non-crystalline SiO₂ with 4.1 surface OH groups per square nanometer, bis(tert-butylimido)bis(dimethylamido)molybdenum adsorbed on a full inhibitor layer of butylphosphonic acid (bound by BuPO3H2 + OH* → PC4H10O3* + H2O; 3.4 per nm²), less one molecule per cell,, 1.45 nm² cell by HSE06-D3(BJ)//r2SCAN+rVV10 (remark: not checked against measurements; one patch of a glass that a learned potential made; the slab has a lower form) -> molecular E_ads, negative for exothermic adsorption -1.08 eV
reaction Rh(MeCp)(chd)* → Rh(MeCp)* + chd* on Rh(211), chd: 1,3-cyclohexadiene by r2SCAN+rVV10//rev-vdW-DF2 (remark: this method puts whole depositions too far uphill; the slab's lower magnetic state isn't used) -> reaction energy for separately adsorbed reactants and products -2.26 eV